Computed values

formula; method; remark; E^f(q = 0) at the Mo-rich limit, Si chemical potential set by bulk Si in the diamond structure [eV]; E^f(q = 0) at the S-rich limit, Si chemical potential set by bulk Si in the diamond structure [eV]
Si_Mo+V_S defect complex in free-standing 2H-MoS2 single layer; rev-vdW-DF2; "a lower bound, as the guest's own compounds aren't counted; not checked against measurements"; 3.92; 2.58